With rev-vdW-DF2//r2SCAN+rVV10, we obtain for bis(N,N'-diisopropylacetamidinato)iron adsorbed on hydroxylated α-Al2O3(0001), with 15.3 bridging OH per nm² (coverage 0.73 per nm², intact) (remark: not checked against measurements) an E_slab+ads − E_slab − E_ads,free of -1.06 eV.

With rev-vdW-DF2//r2SCAN+rVV10, we obtain for SF₆ on α-quartz SiO₂(0001) with 9.7 geminal silanols per nm² (coverage 0.70 per nm², intact) (remark: the same calculation in r2SCAN+rVV10 missed its lab check) an E_slab+ads − E_slab − E_ads,free of -0.19 eV.

Calculations on SiF4 adsorbed on Si0.5Ge0.5(100)-(2×1), with one Cl on each dimer atom (coverage 0.82 per nm², intact) with r2SCAN+rVV10 (remark: not checked against measurements; one random arrangement of the alloy) yield an E_slab+ads − E_slab − E_ads,free of -0.19 eV.

Calculations on tricarbonyl(2,3-dimethylbutadiene)ruthenium adsorbed on β-Si3N4(0001) with 6.0 NH2 and 6.0 NH per nm² (coverage 0.67 per nm², intact) with rev-vdW-DF2//r2SCAN+rVV10 (remark: not checked against measurements) yield an E_slab+ads − E_slab − E_ads,free of -0.50 eV.

Calculations on MgCp2 adsorbed on bare RuAl(110) (coverage 1.00 per nm², intact) with rev-vdW-DF2 (remark: the same calculation in r2SCAN+rVV10 missed its lab check; partly dissociated, with a bond stretched by over 18%; at best metastable, as a reacted form is lower in r2SCAN+rVV10) yield an E_slab+ads − E_slab − E_ads,free of -1.75 eV.

With rev-vdW-DF2//r2SCAN+rVV10, we obtain for HNMe2 adsorbed on amorphous HfO2 with 6.7 OH per nm² (coverage 0.84 per nm², intact) (remark: not checked against measurements; one small patch, and a learned potential made the glass) an E_slab+ads − E_slab − E_ads,free of -1.18 eV.

With rev-vdW-DF2//r2SCAN+rVV10, we obtain for WF6 adsorbed on fluorinated β-Ga2O3(010), with 2.9 terminal F and 8.7 bridging F per nm² (coverage 0.73 per nm², intact) (remark: not checked against measurements; the surface is metastable, as it has a lower form) an E_slab+ads − E_slab − E_ads,free of -0.54 eV.

With vdW-DF2, we obtain for TaCl₅ adsorbed on a bare CoSi₂(111) slab with a Si-Co-Si surface trilayer (coverage 0.91 per nm², intact) (remark: not checked against measurements; at best metastable, as a reacted form is lower in r2SCAN+rVV10) an E_slab+ads − E_slab − E_ads,free of -0.28 eV.

Calculations on I2 adsorbed on Si-terminated NbSi2(10-12) with r2SCAN+rVV10//rev-vdW-DF2 (remark: the same calculation in rev-vdW-DF2 missed its lab check; some starts fell apart, so it may be short-lived) yield a chemisorption or physisorption energy (negative if bound) of -0.73 eV and an E_f (vs. HI(g), H₂(g)) of -0.63 eV.

Calculations on ZrCl₄* on hexagonal La₂O₃(0001) hydroxylated to 10.0 OH per nm² (coverage 0.83 per nm², intact) with HSE06-D3//r2SCAN+rVV10 (remark: not checked against measurements; one of several forms of this termination; the surface is metastable, as it has a lower form; a bond of the surface opens) yield an E_slab+ads − E_slab − E_ads,free of -4.26 eV.

With rev-vdW-DF2, we obtain for MoOCl₄ on Si-terminated tetragonal MoSi₂(112) at an initial Si adatom coverage of 16.9 × 10¹⁴ cm⁻² (1.24 nm² cell) (remark: this method missed its lab check on clean surfaces; the surface itself rearranges; the layer rearranges into a lower form than its reference; the layer has a lower arrangement that the search missed) a chemisorption or physisorption energy (negative if bound) of -2.70 eV.

With rev-vdW-DF2, we obtain for octafluorocyclobutane adsorbed on bare Co(0001) (coverage 1.19 per nm², intact) (remark: the same calculation in r2SCAN+rVV10 missed its lab check) an E_slab+ads − E_slab − E_ads,free of -0.27 eV.

Calculations on H₂O on O-precovered Mo(110) (15.2 O/nm²) (1.12 nm² cell) with RPBE//rev-vdW-DF2 (remark: the same calculation in rev-vdW-DF2 missed its lab check on clean surfaces; the surface itself rearranges) yield a chemisorption or physisorption energy (negative if bound) of -0.48 eV and a change in E_ads with respect to the pristine surface (positive = less strongly bound) of -0.19 eV.

With ωB97M-V//r2SCAN+rVV10, we obtain for atomic F adsorbed on bare 4H-SiC(11-20) (coverage 0.93 per nm²) (remark: the same calculation in r2SCAN+rVV10 missed its lab check) an E_slab+ads − E_slab − E_ads,free of -5.22 eV and an adsorption energy referenced to half a gas-phase F₂ molecule of -4.40 eV.

With RPA@PBEsol//r2SCAN+rVV10, we obtain for atomic O adsorbed on a free monolayer of MoS2 (coverage 0.72 per nm²) (remark: not checked against measurements) an E_slab+ads − E_slab − E_ads,free of -2.77 eV.

With vdW-DF2, we obtain for ZnEt2 adsorbed on TiN(111), with a full layer of NH in the places of the next N (coverage 0.68 per nm², intact) (remark: not checked against measurements; an idealized termination) an E_slab+ads − E_slab − E_ads,free of -0.51 eV.

Calculations on BH₃ on bare C54-phase TiSi₂(001) (coverage 0.64 per nm², intact) with r2SCAN+rVV10 (remark: not checked against measurements; the thin slab distorts; counts from the monomer, though the vapour can be largely dimers; the surface is metastable, as it has a lower form; a bond of the surface opens) yield an E_slab+ads − E_slab − E_ads,free of -2.29 eV.

Calculations on Al(CH3CH(CH2)CH3)3 adsorbed on Al/Ir-terminated IrAl(110) with optB88-vdW//rev-vdW-DF2 (remark: the same calculation in rev-vdW-DF2 missed its lab check) yield a chemisorption or physisorption energy (negative if bound) of -1.90 eV and a formation energy E_f with respect to solid aluminum and gaseous CH₄ and H₂ of 5.68 eV.

Calculations on Ni/Si-terminated NiSi(111) with adsorbed HI with r2SCAN+rVV10//rev-vdW-DF2 (remark: the same calculation in rev-vdW-DF2 missed its lab check; some starts fell apart, so it may be short-lived) yield a chemisorption or physisorption energy (negative if bound) of -0.41 eV.

Calculations on TaF₅ on the bare ruthenium (0001) surface (coverage 0.99 per nm², intact) with r2SCAN+rVV10 (remark: this method missed its lab check; counts from the monomer, though the vapour can be largely dimers) yield an E_slab+ads − E_slab − E_ads,free of -1.39 eV.

With r2SCAN+rVV10//rev-vdW-DF2, we obtain for the SiHCl₃ adsorbate on the CoSi(100) slab with mixed Co–Si termination and a pre-existing O adlayer of 7.7 atoms/nm² (1.17 nm² cell) (remark: the same calculation in rev-vdW-DF2 missed its lab check on clean surfaces; the surface itself rearranges; the energy of spin polarization is rev-vdW-DF2's; the layer rearranges into a lower form than its reference; an adsorbed state may be short-lived; it may split as it lands; the layer has a lower arrangement that the search missed; the slab's lower magnetic state isn't used) a chemisorption or physisorption energy (negative if bound) of -0.99 eV.

With RPBE-D3//r2SCAN+rVV10, we obtain for Mo(CO)₆ on clean monoclinic ZrO₂(1̄11) (coverage 0.75 per nm², intact) (remark: not checked against measurements) an E_slab+ads − E_slab − E_ads,free of -0.55 eV.

With rev-vdW-DF2//r2SCAN+rVV10, we obtain for trisilylamine adsorbed on hydroxylated wurtzite ZnO(10-10), with 3.0 terminal OH, 3.0 bridging OH and 3.0 H2O per nm² (coverage 0.75 per nm², intact) (remark: not checked against measurements; at best metastable, as a reacted form is lower in r2SCAN+rVV10) an E_slab+ads − E_slab − E_ads,free of -0.49 eV.

Calculations on SiMe3Cl adsorbed on Si(100)-(2×1), with one H on each dimer atom (coverage 0.85 per nm², intact) with r2SCAN+rVV10 (remark: not checked against measurements) yield an E_slab+ads − E_slab − E_ads,free of -0.30 eV.